crystal, space group, system, method, remark, result
Rh₂MnTi₃, "P4/mmm, no. 123", "neutral Ti monovacancy (VTi) (8-fold site), 24-atom cell, chemical potentials of the pure elements", DFT (PBEsol), -, formation energy E_f 1.9 eV
PdCa₃, "Pnma, no. 62", "(100) facet, 7.7 Å thick film", DFT (r2SCAN), -, surface energy 0.6 J/m²
Ba2GaAsP, Pmmn, -, SevenNet-0 (machine-learned potential), -, "G_Hill 13.00 GPa; Hill-averaged Young's modulus 33.99 GPa; Hill-averaged Poisson ratio 0.308; speed of sound (longitudinal, polycrystalline) 3.126 km s⁻¹; v_t (polycrystal) 1.647 km s⁻¹; θ_D^el 174.1 K"
EuCl2, Pnma, "neutral Eu vacancy, 24-atom cell", DFT (PBEsol), -, total spin moment per cell 47 μ_B; maximum atom-resolved spin moment 6.670 μ_B
Ca₂SrTe₃, "P3̄m1, no. 164", "(112̄0) facet, 13.6 Å thick film", GAM, -, ionization potential (IP) 4.2 eV
Sn₂IrRhCa, "P4/nmm, no. 129", "(100) facet, 4.4 Å thick film", DFT (PBEsol), doubtful, density of states within about 0.2 eV of the Fermi energy 0.714 states/eV per atom
Cd₈O₂SeS₅, "Pm, no. 6", -, hybrid DFT (HSE06), -, average distance between S and its 4 nearest neighbours 2.552 Å; average distance between Se and its 4 nearest neighbours 2.656 Å
LiNaK₄P₂, "C2/m, no. 12", -, DFT (LDA), doubtful: it includes the strain energy of another functional's geometry, ΔH_mix relative to K₂NaP (P63/mmc) and K₂LiP (P63/mmc) 5.443 meV/atom
ordered In₀.₇₅Ga₀.₂₅Se, "Pm, no. 6", "sheet, layer count 2", r2SCAN+D3(BJ), doubtful, ionization potential (IP) 6.0 eV
Cu3Si, C2/m, "neutral Cu vacancy (site 2 of 3), 32-atom cell", hybrid DFT (HSE06), -, density of states within about 0.4 eV of the Fermi energy 0.246 states/eV per atom
Pd₅RuNb₂, "Pbam, no. 55", "neutral Ru monovacancy (VRu), 32-site supercell", DFT (PBEsol), -, density of states within about 0.4 eV of the Fermi energy 0.751 states/eV per atom
HgCd₂Mg₂Te₅, "Cm, no. 8", -, hybrid DFT (HSE06), -, theoretical largest E_g near the Fermi energy 1.804 eV; theoretical electronic gap between occupied and empty levels 1.804 eV
AlGa₃PAs₃, "Pmm2, no. 25", "Si-for-Al substitution (SiAl), 1 out of 4", DFT (r2SCAN), -, energy of substitution 2.3 eV
D019 Ir₃Mo, -, -, HSEsol, -, density of states within about 0.4 eV of the Fermi energy 0.492 states/eV per atom
V₂ScB₆, "P6/mmm, no. 191", "neutral vanadium monovacancy (v_V), 27-site supercell", hybrid DFT (HSE06), -, density of states within about 0.4 eV of the Fermi energy 0.175 states/eV per atom
Ta2Al, I41/amd, "(001) surface, 19.4 Å film", DFT (PBEsol), -, density of states within about 0.2 eV of the Fermi energy 0.563 states/eV per atom
Mo₂WNb, "Immm, no. 71", "(100) facet, 9.5 Å thick film", DFT (PBEsol), -, theoretical energy gap 0.0 eV
Cu₈Y₃PrP₈, "I4mm, no. 107", -, DFT (PBEsol), -, net magnetization 0.1 μ_B/atom
Mg3Hg2Se5, I-4m2, -, PET-OMAD-S (machine-learned potential), -, "C44 19.32 GPa; Hill-averaged Poisson ratio 0.375; speed of sound (longitudinal, polycrystalline) 3.494 km s⁻¹; v_t (polycrystal) 1.564 km s⁻¹; θ_D^el 174.7 K"
VZr₂Si₂, "P4/mbm, no. 127", "(100) facet, 6.6 Å thick film", DFT (PBEsol), -, WF 3.8 eV
Nb2RuCo3, P63/mmc, -, DFT (PBEsol), -, net magnetization 0.2 μ_B/atom
CuNiPd₆, "P4/mmm, no. 123", "neutral Ni-on-Pd antisite (NiPd) (next to 2 Cu, 2 Ni and 8 Pd), 32-site supercell", DFT (r2SCAN), -, average outward relaxation of the first-neighbor shell around the defect -0.040 Å
EuI₂, "P2₁/c, no. 14", "(001) facet, 7.7 Å thick film", HISS, -, conduction band minimum below the vacuum level 2.1 eV
Ho₂CN₂O₂, "P3̄m1, no. 164", -, DFT (r2SCAN), -, maximum atom-resolved spin moment 3.930 μ_B